{"compound": "Pd2Ge", "space_group": "P63/mmc", "system": "at 15 GPa", "method": "PBEsol", "cell volume per atom [Å³/atom]": 13.6}